{"formula": "MoSSe", "case": "sheet, +1% biaxial strain in its plane", "xc": "Stillinger-Weber (force field)", "energy relative to the unstrained cell [meV/atom]": 2.328, "mean in-plane stress, positive in tension [N/m]": 1.214}
{"formula": "GeSi2O6", "sg": "C2", "case": "+1.6% uniaxial strain along [100]", "xc": "rigid-ion Morse (force field)", "energy relative to the unstrained cell [meV/atom]": 0.608, "uniaxial stress, positive in tension [GPa]": 0.933}
{"formula": "h-ScN", "sg": "P63/mmc", "xc": "HSE06", "computed band gap [eV]": 1.49, "expt.": "ScN (Fm-3m): band gap 0.9 eV"}
{"formula": "Ru2PtNi", "sg": "P-6m2", "xc": "PET-OMat-S (machine-learned potential)", "shear modulus (Hill average) [GPa]": 100.3, "Young's modulus (Hill average) [GPa]": 267.1, "elastic constant C11 [GPa]": 420.9, "elastic constant C12 [GPa]": 199.2, "elastic constant C13 [GPa]": 179.8, "elastic constant C33 [GPa]": 412.6}
{"formula": "ordered Hf0.8Ti0.2Se2", "case": "atomically thin sheet", "xc": "r2SCAN", "ionization potential [eV]": 5.81}
{"formula": "WP2", "sg": "C2/m", "case": "-0.8% uniaxial strain along [010]", "xc": "rev-vdW-DF2", "density of states within about 0.2 eV of the Fermi level [states/eV per atom]": 0.295, "energy relative to the unstrained cell [meV/atom]": 0.783, "uniaxial stress, positive in tension [GPa]": -2.201}
{"formula": "H2MnO2", "case": "atomically thin sheet, in-plane strain: -1%, biaxial", "xc": "r2SCAN", "electron affinity [eV]": 1.24}
{"formula": "zinc silicon nitride (ZnSiN2)", "sg": "P-6m2", "xc": "rVV10", "density of states within about 0.2 eV of the Fermi level [states/eV per atom]": 0.313, "mean Fermi velocity [10⁵ m/s]": 4.203}
{"formula": "L12-ordered Au3Ag", "xc": "r2SCAN", "volume [Å³ per atom]": 17.7}
{"formula": "Mg2HgPAs", "sg": "P3m1", "xc": "LDA", "lowest optical phonon at the zone centre (negative if imaginary) [cm⁻¹]": 95.31}
{"formula": "ScPbPI2", "sg": "P-6m2", "xc": "HSE06", "computed smallest direct gap [eV]": 1.553}
{"formula": "PdAg2Cu3Sn2", "sg": "Pm", "case": "uniaxially strained by -2.4% along [100], zero transverse strain", "xc": "TPSS", "density of states within about 0.2 eV of the Fermi level [states/eV per atom]": 0.315}
{"formula": "ZrTiSi2O8", "sg": "P321", "case": "P321 configuration, 0% heteroatomic pairs", "xc": "PBE", "computed band gap [eV]": 3.57}
{"formula": "NbWTe4", "case": "atomically thin sheet, +0.75% in-plane uniaxial strain perpendicular to the shortest lattice vector", "xc": "PW91", "density of states within about 0.2 eV of the Fermi level [states/eV per atom]": 0.658}
{"formula": "GeSi4C", "sg": "Imm2", "xc": "LDA", "density of states within about 0.2 eV of the Fermi level [states/eV per atom]": 0.050}
{"formula": "YSc2In2N5", "sg": "P1", "xc": "SevenNet-l3i5 (machine-learned potential)", "volume [Å³ per atom]": 12.8}